According to DFT-r2SCAN, orthorhombic intermetallic CoNiZn4 (space group Cmmm) has an electric field gradient (EFG) Vzz at cobalt nuclei of 4.09 ×10²¹ V/m², a ηQ(Co) of 0.75, a magnitude of CQ(Co) of 41.5 MHz, a highest-frequency Co NQR line of 8.36 MHz, an electric field gradient (EFG) Vzz at nickel nuclei of -3.26 ×10²¹ V/m² and a ηQ(Ni) of 0.52.

According to DFT-r2SCAN, tetragonal intermetallic Fe2MnAl (space group P4/mmm) has an electric field gradient (EFG) Vzz at aluminum nuclei of -0.17 ×10²¹ V/m², a ηQ(Al) of 0.00, a magnitude of CQ(Al) of 0.588 MHz and a highest-frequency Al NQR line of 0.176 MHz.

At the DFT-r2SCAN level, BaMn2FeH8 (space group P-3) shows an electric field gradient (EFG) Vzz at barium nuclei of -7.69 ×10²¹ V/m², a ηQ(Ba) of 0.00, a magnitude of CQ(Ba) of 43.9 MHz, a highest-frequency Ba NQR line of 21.9 MHz, an electric field gradient (EFG) Vzz at manganese nuclei of 0.076 ×10²¹ V/m² and a ηQ(Mn) of 0.00.

At the DFT-r2SCAN level, rhombohedral zirconium rhodium silicide (Zr2Rh3Si) (space group R-3m) shows an electric field gradient (EFG) Vzz at silicon nuclei of -2.38 ×10²¹ V/m² and a ηQ(Si) of 0.00.

According to DFT-r2SCAN, monoclinic RbYSiO4 (space group P21/m) has an electric field gradient (EFG) Vzz at silicon nuclei of -2.19 ×10²¹ V/m² and a ηQ(Si) of 0.45.

At the DFT-r2SCAN level, monoclinic Ti8C2N3 (space group C2/m) shows an electric field gradient (EFG) Vzz at carbon nuclei of 0.59 ×10²¹ V/m² and a ηQ(C) of 0.03.

At the DFT-r2SCAN level, RbVO2(IO3)2 (space group P-1) shows an electric field gradient (EFG) Vzz at rubidium nuclei of -2.60 ×10²¹ V/m², a ηQ(Rb) of 0.67, a magnitude of CQ(Rb) of 8.38 MHz, a highest-frequency Rb NQR line of 4.49 MHz, an electric field gradient (EFG) Vzz at vanadium nuclei of -5.82 ×10²¹ V/m² and a ηQ(V) of 0.67.

According to DFT-r2SCAN, orthorhombic BaRh2AsP (space group Cmcm) has an electric field gradient (EFG) Vzz at arsenic nuclei of -3.82 ×10²¹ V/m², a ηQ(As) of 0.22, a magnitude of CQ(As) of 28.7 MHz, a highest-frequency As NQR line of 14.5 MHz, an electric field gradient (EFG) Vzz at phosphorus nuclei of -2.62 ×10²¹ V/m² and a ηQ(P) of 0.03.